Computed values

PBEsol+DMFT run on hexagonal Co2Au2GaSb (space group P-6m2) finished: maximum long-time d-shell magnetic moment in the paramagnetic phase = 0.379 μ_B, maximum equal-time d-shell moment = 1.423 μ_B, mass enhancement factor = 1.563